Calculated properties

NaCdP [P63mc] by PBE (remark: without LO-TO splitting) → highest Γ-point phonon frequency 273 cm-1
LiHgPO4 [Pnma] by WC → calculated band gap 1.50 eV